{"compound": "the gas-phase dissociation MoCl2(NMe2)⁺ → MoCl2 + NMe2⁺ (rearranged)", "method": "ωB97M-V//ωB97X-D3(BJ)", "remark": "not checked against measurements", "dissociation energy at 0 K [eV]": 1.34}
{"compound": "MoO2 adlayer on the Mo(111) surface", "system": "supercell area of 1.2 nm²", "method": "r2SCAN+rVV10//rev-vdW-DF2", "remark": "not checked against measurements", "integral adsorption energy per adsorbate at 0.8 nm⁻² (negative if bound) [eV]": -7.72, "integral adsorption energy per adsorbate at 2.5 nm⁻² (negative if bound) [eV]": -7.87, "integral adsorption energy per adsorbate at 3.3 nm⁻² (negative if bound) [eV]": -7.69, "integral adsorption energy per adsorbate at 5.0 nm⁻² (negative if bound) [eV]": -7.56, "integral adsorption energy per adsorbate at 5.8 nm⁻² (negative if bound) [eV]": -7.22, "integral adsorption energy per adsorbate at 6.7 nm⁻² (negative if bound) [eV]": -6.96}
{"compound": "amorphous SiO2 bearing 4.1 fluorine atoms per square nanometer", "system": "Cl atom (bonded to Al; one of 3 alike) of intact adsorbed AlCl3, areal coverage of 0.69 per square nanometer", "method": "r2SCAN ΔSCF on r2SCAN+rVV10 geometries", "remark": "not checked against measurements; one small patch, and a learned potential made the glass; the surface is metastable, as it has a lower form", "Cl 2p3/2 binding energy minus that of Cl bonded to Al in gaseous AlCl3 [eV]": -1.66, "initial-state term of ΔEB(Cl 2p3/2) relative to Cl attached to Al in AlCl3 gas [eV]": -0.94, "core-hole screening part of the Cl 2p3/2 CLS relative to Cl bonded to Al in an isolated AlCl3 molecule [eV]": -0.72}
{"compound": "amorphous In-Ga-Zn-O (In:Ga:Zn = 3:1:1)", "system": "O atom (bonded to 3 In and 1 Zn; 2.79 Å from the defect) at an O vacancy with one H 2.9 Å away (charge -1; as H on metal; the missing O was bonded to 2 In, 1 Ga and 1 Zn; the metals nearest to the vacant site are In at 1.4 Å, Ga at 1.7 Å, In at 2.5 Å, Zn at 2.5 Å and In at 3.6 Å)", "method": "HSE06 on r2SCAN geometries", "remark": "such values missed their lab check; a learned potential made the glass; metals trap two of the electrons, and in HSE06 such forms are almost never as stable as charge +1", "nuclear quadrupole coupling constant C_Q of ¹⁷O [MHz]": 3.04}
{"compound": "Sn-O bond-breaking step in wet etching of a tin-oxo resist by aqueous HCl (cluster model Sn(CH3)2(OH)-OSn(OH)2CH3)", "system": "reactants plus 3 explicit H2O, preformed etchant complex conc. 1 M, incoming group attaches to the metal first", "method": "r2SCAN-D4/SMD//B3LYP-D4", "remark": "this method missed its lab check; the vibrations don't confirm a saddle; a lower path may exist; the metal has fewer neighbors than in many solids, so may react far more easily than its film; the metal may hold too few waters; ωB97M-V's barriers on metals are below measured ones; forms with a further bridge, which can be much lower, were left out", "maximum Gibbs energy rise from the reactants or any minimum to a later transition state at 25 °C [kJ mol⁻¹]": 23.4, "per-bond log10 TST rate (rate in s⁻¹) for 1 M preassociated etchant at T = 25 °C": 8.7}
{"compound": "rutile GeO2", "system": "copper on the germanium site (CuGe), charge +1, spin 2, about C2v symmetry, nucleus: Cu with 6 O at 1.90 to 1.98 Å, part of the defect and with the most spin", "method": "hybrid DFT (HSE06)", "site spin magnetisation (Voronoi-cell integration) [electrons]": 1.119, "l = 0 projected spin population in the atom's PAW sphere [electrons]": -0.010, "p-projected spin magnetization within the atom's PAW sphere [electrons]": -0.015, "d-projected spin magnetization within the atom's PAW sphere [electrons]": 1.145}
{"compound": "As dangling bond with one As, one Ga and one In back-bond near the Al2O3/As-terminated In0.5Ga0.5As(001) interface", "system": "1.4 Å into the In0.5Ga0.5As from interface 2, the lower As-terminated (001) face of In0.5Ga0.5As against Al2O3, total charge 0, reaction: As-H + H′2 → As-H′ + HH′", "method": "hybrid DFT (HSE06)", "remark": "one path at one site in one model; an end point may not be fully relaxed; more than one step, with one saddle converged; not checked against measurements", "Ea,rev [eV]": 0.88}
{"compound": "CH3OH* dissociation to CH3* + OH* on Ru(10-15) with 1.8 acac/nm² preadsorbed", "system": "1.69 nm² cell, acac: acetylacetonate", "method": "r2SCAN+rVV10//rev-vdW-DF2", "remark": "the same calculation in rev-vdW-DF2 missed its lab check on clean surfaces' barriers; the barrier may be too high, as the path starts above the reactants' lowest state; the clean surface was searched harder than the layer; the clean surface's cell may differ in width", "ETS(covered) − ETS(clean), both relative to the gas phase [eV]": 0.34}